Calculated properties

Crystal  Symmetry  Case  Theory  Remark  Classical capture barrier from the configuration-coordinate curves (hole capture at charge 0) [eV]
monoclinic HfO2  P21/c, #14  interstitial Cu (Cu_i), net spin 0 μB at charge +1 and 1 μB at charge 0  r2SCAN  one charge is never the lowest (negative U); the host also self-traps holes; such barriers missed their lab check, and real ones can be far lower  2.10